Computed values

Compound	Symmetry	System	Functional	Remark	Isotropic ¹¹⁹Sn hyperfine coupling a [MHz]	Axial ¹¹⁹Sn hyperfine coupling b (A∥ = a + 2b) [MHz]
rutile SnO2	P42/mnm	N on O's site next to N on O's site, charge +1, spin 1/2, about C1 symmetry, nucleus: Sn with 5 O at 2.03 to 2.08 Å and 1 N at 2.13 Å, 2.13 Å from the atom with the most spin	r²SCAN on HSE06 geometries	this charge is never the stable one; the isotropic part lacks core polarization	375	9.52